DFT results

r2SCAN+D3(BJ)-ATM gives Se-site Cl (ClSe) in FrHgLiSe2 (I-4m2) (1 of 10 replaced) a substitution energy of -0.16 eV.
PET-OMat-S (machine-learned potential) gives Zn-site Cd (CdZn) (site 1 of 3) in Cu6S8Se4Sn3Zn3 (Cm) (1 of 6 replaced) a substitution energy of 0.37 eV.
PBEsol gives Cu-site Mn (MnCu) (site 1 of 4) in Au2Cu4PdSn5 (P3m1) (1 of 12 replaced) (remark: doubtful) a substitution energy of 0.40 eV.
PBEsol gives Ga substituting for Si (6-fold site) in Ti2MoC2Si (P3m1) (1 in 8) (remark: doubtful: the cells may differ in a second way, such as a distortion that only some of them made, so their differences needn't come from the stated change) a substitution energy of 0.07 eV.
PET-OMAD-S (machine-learned potential) gives Al-site Ga (GaAl) (next to 3 Ag, 5 Al and 5 Cu) in AgAl5Cu2 (Cm) (1 of 15 replaced) a substitution energy of 0.19 eV.
optPBE-vdW gives Nb-site vanadium in monoclinic yttrium niobate (1 of 4 replaced) a substitution energy of 1.31 eV.
PBEsol gives Pd-site Zn (ZnPd) in Hf2PdSb3 (P-4m2) (1 of 4 replaced) a substitution energy of 0.42 eV.
r2SCAN predicts that Mg-site Te (TeMg) in rocksaline MgMoN2 (1 of 8 replaced) has a substitution energy of 10.01 eV.
PBEsol gives P-site S (SP) in AsGePZn (Cc) (1 of 8 replaced) (remark: doubtful) a substitution energy of 0.20 eV.
HSE06 gives In-site Si (SiIn) (site 2 of 2) in Al3As6BIn2 (Cm) (1 of 6 replaced) (remark: doubtful: it includes the strain energy of another functional's geometry) a substitution energy of 1.06 eV.
HSE06+D3(BJ) predicts that S-site Se (SeS) (site 1 of 4) in S2SnTe2W (P1) (1 of 8 replaced) has a substitution energy of 0.43 eV.
BEEF-vdW gives Ti-site Mg (MgTi) (12-fold site) in CuGa2Ti6 (P-62m) (1 of 18 replaced) (remark: doubtful: it includes the strain energy of another functional's geometry) a substitution energy of 0.27 eV.